Calculated properties

| formula | symmetry | case | functional | remark | D$_{SS}$ [MHz] | magnitude of the spin-spin contribution to the fine-structure parameter E [MHz] |
|---|---|---|---|---|---|---|
| 4H-silicon carbide | P6$_{3}$mc, hexagonal | Be replacing Si neighboring Mg replacing Si, 4H polytype, charge 0, spin 1, on the hexagonal site of Si and the hexagonal site of Si, about C1 symmetry | DD-PBE0 on HSE06 geometries | such values missed their lab check; may be spin-contaminated; not corrected for spin contamination | 1472 | 217 |
| silicon-I | - | single vacancy neighboring Li in an interstitial position, charge state +1, S = 1, approximately C_3v symmetry | DD-PBE0 on HSE06 geometries | such values missed their lab check; not corrected for spin contamination | 1044 | 0.00 |
| sinoite (disilicon dinitride oxide) | - | C replacing N neighboring C replacing N, charge state 0, total spin 1, approximate point group C1 | PBEsol on HSE06 geometries | such values missed their lab check; not corrected for spin contamination | 2783 | 533 |
| alpha-Al2O3 | R-3c | N on O's site next to Zn on Al's site, charge 0, spin 1, about C1 symmetry | r2SCAN on HSE06 geometries | such values missed their lab check; not corrected for spin contamination | 38401 | 774 |
| 2H-aluminum nitride | - | Y replacing Al neighboring a native N interstitial, charge state +1, total spin 1, approximate point group C1 | DD-PBE0 on HSE06 geometries | such values missed their lab check; not corrected for spin contamination | 22425 | 220 |